Simulation summary

Y₂ZrPd₃Al₃ (Amm2, no. 38) by r2SCAN (remark: metallic, and in good metals electrons carry most of the heat) => bulk over shear modulus 2.93, longitudinal sound speed 5.04 km/s, transverse sound speed 2.44 km/s, mean sound speed 2.74 km/s, Debye temperature 305 K, minimum lattice thermal conductivity 0.77 W/(m K)
Bi2MnF12 (P1) by r2SCAN+U => bulk over shear modulus 1.51, longitudinal sound speed 3.14 km/s, transverse sound speed 1.86 km/s, mean sound speed 2.06 km/s, Debye temperature 258 K, minimum lattice thermal conductivity 0.68 W/(m K)
Sr2ScO3F (P4/nmm) by r2SCAN => bulk over shear modulus 2.08, longitudinal sound speed 6.16 km/s, transverse sound speed 3.33 km/s, mean sound speed 3.72 km/s, Debye temperature 449 K, minimum lattice thermal conductivity 1.2 W/(m K)
Hf₆GaSn (Pm3̄, no. 200) by r2SCAN (remark: metallic, and in good metals electrons carry most of the heat) => bulk over shear modulus 1.93, longitudinal sound speed 3.95 km/s, transverse sound speed 2.19 km/s, mean sound speed 2.44 km/s, Debye temperature 264 K, minimum lattice thermal conductivity 0.61 W/(m K)
La₄SnSeS₂ (P2/m, no. 10) by r2SCAN+rVV10 (remark: metallic, and in good metals electrons carry most of the heat) => bulk over shear modulus 1.81, longitudinal sound speed 4.54 km/s, transverse sound speed 2.56 km/s, mean sound speed 2.85 km/s, Debye temperature 278 K, minimum lattice thermal conductivity 0.58 W/(m K)
HfNiIr (P63/mmc) by r2SCAN (remark: metallic, and in good metals electrons carry most of the heat) => bulk over shear modulus 2.91, longitudinal sound speed 4.60 km/s, transverse sound speed 2.23 km/s, mean sound speed 2.51 km/s, Debye temperature 305 K, minimum lattice thermal conductivity 0.84 W/(m K)
Sc₂RhAl₈ (P4/mmm, no. 123) by r2SCAN (remark: metallic, and in good metals electrons carry most of the heat) => bulk over shear modulus 1.37, longitudinal sound speed 7.47 km/s, transverse sound speed 4.54 km/s, mean sound speed 5.02 km/s, Debye temperature 582 K, minimum lattice thermal conductivity 1.4 W/(m K)
zinc succinate (C2, no. 5) by r2SCAN => bulk over shear modulus 2.07, longitudinal sound speed 4.07 km/s, transverse sound speed 2.20 km/s, mean sound speed 2.46 km/s, Debye temperature 334 K, minimum lattice thermal conductivity 0.98 W/(m K)